## unsupported (111) nanosheet comprising 6 cationic layers of orthorhombic Pca21-Hf0.5Zr0.5O2, polar axis c, Hf and Zr in alternate planes, with 1 × (OH⁻ added on the positive face and H⁺ added on the negative face), doped with 1 Sr for Hf and 1 O vacancy per 45 Å² cell, dopants in the outermost cation layer at the polarization's positive face
r²SCAN+rVV10 results
remark: not checked against measurements; includes a lasting rearrangement of the host
average ECN of Sr: 6.6
average length of the bonds formed by strontium: 2.508 Å
average Bader charge of Sr: 1.63 e
smallest separation between strontium and a vacant oxygen site: 3.43 Å
average change in host bond vectors far from the dopant sites: 0.00 Å